DFT results

compound & space group & system & functional & remark & result \\
\hline
ScNb2Mg2 & I4/mmm, tetragonal & - & DFT (PBEsol) & doubtful & electronic density of states near the Fermi level (within about 0.2 eV) 0.834 states/eV per atom \\
Pd2Co & Immm, orthorhombic & biaxially strained by +0.75% in the (001) plane & MS-B86bl & - & electronic density of states near the Fermi level (within about 0.2 eV) 0.567 states/eV per atom; mean Fermi velocity ⟨vF⟩ 5.185 10⁵ m/s; DOS spin polarization near EF -48.28 %; maximum site-projected spin moment 2.177 μB \\
ZnSc2GeO6 & P4/mmm & on the lattice of ZnIn2GeO6 & r2SCAN meta-GGA & - & electronic density of states near the Fermi level (within about 0.2 eV) 0.140 states/eV per atom \\
SnCoCu2 & F-43m, cubic & - & r2SCAN meta-GGA & - & electronic density of states near the Fermi level (within about 0.2 eV) 0.664 states/eV per atom; mean Fermi velocity ⟨vF⟩ 4.860 10⁵ m/s \\
Bi4Cd5Sr & P-3m1, trigonal & under uniaxial strain of +0.5% in the [11-20] direction & HSE06 hybrid DFT & - & electronic density of states near the Fermi level (within about 0.2 eV) 0.181 states/eV per atom \\
MoRuCo & P63/mmc & +1.5% uniaxial strain along [1-100] & DFT-LDA & - & electronic density of states near the Fermi level (within about 0.2 eV) 0.697 states/eV per atom \\
MoB & I41/amd, tetragonal & - & vdW-DF2 & - & electronic density of states near the Fermi level (within about 0.2 eV) 0.371 states/eV per atom \\
Bi3CuCo & P63mc, hexagonal & same cell size and shape as CoCuSn3 & r2SCAN meta-GGA & - & electronic density of states near the Fermi level (within about 0.2 eV) 0.558 states/eV per atom \\